Simulation summary

PET-OMAD-S (machine-learned potential) run on Ge2Pb2Sn (R3m) finished: V/N = 32.2 Å3/atom
SevenNet-l3i5 (machine-learned potential) run on Al2Mo (Fm-3m) finished: wavenumber of the lowest-lying optical phonon at the Brillouin zone centre (negative if imaginary) = 198.4 1/cm